Calculated properties

Task: estimate the DFT-r2SCAN result for the (10-11) surface of DyZnPO (space group #166) (Zn-terminated, with P and O beneath, from the bulk band edges) (remark: 4f levels left out).
Answer: electron affinity (EA) 2.4 eV

Task: estimate the DFT-HSE06 result for silicon at the yttrium position neighboring germanium at the yttrium position in cubic Y2O3 (remark: shallow levels aren't counted).
Answer: lowest stable charge state q_min -2 e

Task: estimate the DFT-HSE06 result for the (10-11) surface of Ba7Pd(BO3)6 (space group #148) (B-terminated, with O beneath, from the bulk band edges).
Answer: electron affinity (EA) 3.5 eV

Task: estimate the DFT-r2SCAN result for the (110) surface of ZnAl4O7 (space group #15) (O-terminated, with Al beneath).
Answer: E − E_VBM of occupied surface states 0.62 eV, energy of the lowest unoccupied surface state below the CBM 0.55 eV and mean in-plane tensile surface stress -1.2 N/m